DFT results

LAK on r2SCAN geometries predicts that a Zn atom (neighbours O at 1.95, 1.97, 2.11 and 2.14 Å; nearest metal Zn at 2.74 Å; 2.6 Å from the defect) at an O vacancy (charge +1; the missing O was bonded to 1 Ga and 2 Zn; nearest metals Zn at 1.8 Å, Zn at 2.6 Å, Ga at 3.5 Å, Zn at 3.6 Å and Zn at 3.6 Å) in glassy InGaZnO4 (remark: not checked against measurements; a learned potential made the glass; it may ionize in a larger cell; the isotropic part lacks core polarization; this form is never the stable one in HSE06) has a Fermi contact term a_iso for ⁶⁷Zn of 69.0 MHz, a principal ⁶⁷Zn hyperfine coupling constant of smallest magnitude of 60.0 MHz, a principal ⁶⁷Zn HFCC (middle in magnitude) of 66.0 MHz and a principal ⁶⁷Zn HFCC (largest in magnitude) of 81.0 MHz.
r2SCAN predicts that a Zn atom (neighbours O at 1.90, 2.01, 2.02 and 2.13 Å; nearest metal Zn at 2.85 Å; 3.02 Å from the defect) at an O vacancy (charge +1; the missing O was bonded to 2 Ga and 1 Zn; nearest metals Ga at 1.6 Å, Zn at 2.0 Å, Ga at 2.9 Å, Zn at 3.0 Å and Ga at 3.4 Å) in a-GaZnO (Ga:Zn = 1:5) (remark: not checked against measurements; a learned potential made the glass; the isotropic part lacks core polarization; this form is never the stable one in HSE06) has a Fermi contact term a_iso for ⁶⁷Zn of -8.7 MHz, a principal ⁶⁷Zn hyperfine coupling constant of smallest magnitude of -7.7 MHz, a principal ⁶⁷Zn HFCC (middle in magnitude) of -9.0 MHz and a principal ⁶⁷Zn HFCC (largest in magnitude) of -9.4 MHz.